Within r²SCAN, diffusion of the interstitial B along the (114)[1-10] symmetric tilt grain boundary in C11b MoSi2 (remark: not checked against measurements) is found to have an E_seg relative to the same defect in bulk MoSi2 (negative = bound) of -1.36 eV.
diffusion of the pair of substitutional P and a vacancy on Si sites along the coincidence interface of tetragonal MoSi2(110) with Ti-terminated TiN(111) (matched at 4:9 surface cells, rotated by 0.1°, TiN strained by 0.9% and 0.6%) was studied in RPBE (remark: the same calculation in r2SCAN missed its lab check; an idealized interface), where its E_seg relative to the same defect in bulk MoSi2 (negative = bound) equals -1.35 eV.
diffusion of the Si vacancy along the coincidence interface of tetragonal MoSi2(110) with Ru(0001) (7:19 surface cells in registry, relative rotation 4.2°, ruthenium strained by 1.6% and 1.3%) was studied in r²SCAN (remark: this method missed its lab check; an idealized interface), where its E_seg relative to the same defect in bulk MoSi2 (negative = bound) equals -0.77 eV.